DFT results

1. Yb2PdAuSb2 (space group P-4m2): SevenNet-l3i5 (machine-learned potential) (remark: without LO-TO splitting) highest optical phonon frequency at Γ 122 1/cm
2. RhMnHf2 (space group P4/mmm, tetragonal): PET-OMat-S (machine-learned potential) (remark: without LO-TO splitting) highest optical phonon frequency at Γ 233 1/cm